Computed values

| formula | case | method | remark | oxygen-17 quadrupolar coupling C_Q [MHz] |
|---|---|---|---|---|
| amorphous InGaZnO₄ | O atom (bonded to 2 In, 1 Ga and 1 Zn; 4.00 Å from the defect) at interstitial H (charge -1; as H on metal; nearest metals Zn at 1.7 Å, In at 1.8 Å, Ga at 2.9 Å, Zn at 3.0 Å and In at 3.2 Å) | LAK on r²SCAN geometries | such values missed their lab check; a learned potential made the glass; usually not the lowest form at this charge; includes a lasting rearrangement of the glass | 1.29 |